tantalum niobium cobalt germanide (TaNbCo2Ge2) (P-4m2, no. 115) by DFT-PBEsol -> atomic volume 15 Å³/atom